{"formula": "zinc-blende gallium phosphide", "sg": "F-43m", "case": "W-on-Ga substitution, charge +1, spin 1, about Td symmetry, nucleus: W with 4 P at 2.36 Å, part of the defect and with the most spin", "xc": "PBEsol on HSE06 geometries", "remark": "transition-metal guests' couplings missed their lab check; much of the isotropic part may be the PAW potential's error; the PAW potential made test molecules' isotropic parts too large; the orbital term is left out, and may be large; the isotropic part lacks core polarization", "¹⁸³W isotropic hyperfine coupling constant [MHz]": -31.5}
{"formula": "monoclinic hafnium oxide", "sg": "P2_1/c", "case": "Mg–W defect pair (Mg_{Hf}–W_{Hf}), charge -2, spin 1, about C1 symmetry, nucleus: W with 7 O at 1.96 to 2.22 Å, part of the defect and with the most spin", "xc": "DD-PBE0 on HSE06 geometries", "remark": "transition-metal guests' couplings missed their lab check; much of the isotropic part may be the PAW potential's error; the PAW potential made test molecules' isotropic parts too large; the orbital term is left out, and may be large; the isotropic part lacks core polarization", "¹⁸³W isotropic hyperfine coupling constant [MHz]": -194}
{"formula": "InGaZnO4", "sg": "P2/m", "case": "Mg on Zn's site next to W on In's site, Ga and Zn ordered in rows, charge +2, spin 1/2, on the In site with 6 O at a mean 2.19 Å, about C1 symmetry, nucleus: W with 6 O at 1.92 to 2.04 Å, part of the defect and with the most spin", "xc": "HSE", "remark": "transition-metal guests' couplings missed their lab check; sensitive to the k-mesh; much of the isotropic part may be the PAW potential's error; the PAW potential made test molecules' isotropic parts too large; the orbital term is left out, and may be large; the isotropic part lacks core polarization; in a test radical the isotropic part was over 25% off the all-electron value", "¹⁸³W isotropic hyperfine coupling constant [MHz]": -94.7}